DFT results

Task: estimate the r2SCAN+rVV10 result for Ca2LaSe3 in Immm.
Answer: states at the Fermi level 0.34 per eV per atom

Q: What does r2SCAN meta-GGA give for La3Ag3Au2 in P-62m?
A: The colour CIELAB (L*) is 78, the colour CIELAB (a*) is 1, the colour CIELAB (b*) is 8 and the colour CIELAB (C*) is 8.

As measured, CsReO4 (Pnma) has a formation enthalpy of -1.859 eV/atom (298 K). As measured, CsReO4 (orthorhombic H0_4, Pnma) has a density of 4.99 g/cm³.
Q: What does r2SCAN meta-GGA give for α-CsReO4?
A: The energy above hull is 10 meV/atom, the cohesive energy is 5.31 eV/atom, the density is 4.94 g/cm³ and the formation energy with spin-orbit coupling is -2.035 eV/atom.

Q: What does r2SCAN meta-GGA give for YRh2Sn in P6_3/mmc?
A: The electrons per atom (filled shells, Sn 5p) is 2.6 and the band centre from the Fermi level (filled shells, Sn 5p) is -3.42 eV.

Q: What does r2SCAN+rVV10 give for Rb3Ca2Br3Cl4 in Immm?
A: The energy above hull is 45 meV/atom, the cohesive energy is 3.76 eV/atom and the density is 2.92 g/cm³.

Task: estimate the r2SCAN+U shifted to the HSE06 gap result for Fe2VO3(PO4) in Cm.
Answer: refractive index at long wavelengths 2.09, electronic permittivity 4.36, refractive index at 589 nm 2.32, birefringence at long wavelengths 0.167, birefringence at 589 nm 0.321 and onset of direct absorption at 1 per μm 2.02 eV

Task: estimate the r2SCAN meta-GGA result for Na3NiMn3S8 in R-3m.
Answer: quadrupole coupling size (Ni) 12.7 MHz, highest NQR line (Ni) 6.42 MHz, field gradient Vzz (Mn) 1.48 ×10²¹ V/m², field gradient's asymmetry (Mn) 0.46, quadrupole coupling size (Mn) 11.8 MHz and highest NQR line (Mn) 3.41 MHz

Q: What does HSE06 hybrid DFT give for C12H20MnN6O8S2 in C2/m?
A: The calculated band gap is 2.59 eV.

Q: What does r2SCAN meta-GGA give for LaPtAlSi2 in I4mm?
A: The electrons per atom (filled shells, Al 3p) is 2.0, the band centre from the Fermi level (filled shells, Al 3p) is -3.77 eV, the electrons per atom (filled shells, Si 3p) is 2.7 and the band centre from the Fermi level (filled shells, Si 3p) is -3.85 eV.

Q: What does r2SCAN meta-GGA give for YCu9In2 in R-3m?
A: The states at the Fermi level is 0.40 per eV per atom.

Q: What does r2SCAN meta-GGA give for Ba2Ag4SnGe3 in P-4m2?
A: The volume is 24.0 Å³ per atom.

Task: estimate the r2SCAN meta-GGA result for AgZnAsO4 in I-4.
Answer: elastic constant (C11) 83.2 GPa, elastic constant (C12) 61.7 GPa, elastic constant (C13) 41.3 GPa, elastic constant (C33) 39.3 GPa, elastic constant (C44) 21.3 GPa and elastic constant (C66) 23.3 GPa

Task: estimate the r2SCAN meta-GGA result for CaMg8Ag4 in I4/mmm.
Answer: permittivity at 633 nm (ε1) -16 and permittivity at 633 nm (ε2) 8.6

Q: What does r2SCAN meta-GGA give for Nb3B3C in Cmcm?
A: The shear modulus is 202 GPa, the Young's modulus is 491 GPa, the Poisson ratio is 0.22, the density is 7.32 g/cm³, the hydrostatic bulk modulus is 287 GPa and the universal anisotropy index is 0.11.

Task: estimate the r2SCAN meta-GGA result for La2Rh4PdSn3 in P-4m2.
Answer: electrons per atom (filled shells, Pd 4d) 9.3, band centre from the Fermi level (filled shells, Pd 4d) -2.84 eV, electrons per atom (filled shells, Sn 5s) 1.3, band centre from the Fermi level (filled shells, Sn 5s) -7.89 eV, electrons per atom (filled shells, Sn 5p) 2.6 and band centre from the Fermi level (filled shells, Sn 5p) -3.05 eV

Task: estimate the r2SCAN meta-GGA result for Pd8Si2Sb in C2/m.
Answer: mean Bader basin volume (Pd) 16.2 Å³, mean Bader basin volume (Si) 9.9 Å³ and mean Bader basin volume (Sb) 18.4 Å³